Calculated properties

PBEsol run on Mg2AgO6I (space group R3), R3 order with 100% unlike pairs finished: average volume per atom = 11.7 Å³ per atom
rigid-ion Morse (force field) run on Ca₂Ge₃O₈ (space group C2/m) (remark: without LO-TO splitting) finished: top zone-centre optical mode = 877 cm-1
r²SCAN run on intermetallic Ag₂Cu₃NiSn₂ (space group Pm) finished: N(E) within ~0.2 eV of EF = 0.332 states/eV per atom
r²SCAN+D3(BJ) run on InHBrI (space group P3m1) finished: N(E) within ~0.4 eV of EF = 0.250 states/eV per atom